DFT results

Within DFT (r2SCAN), Mo2AuN in R-3m is found to have a cell volume per atom of 13 Å3/atom.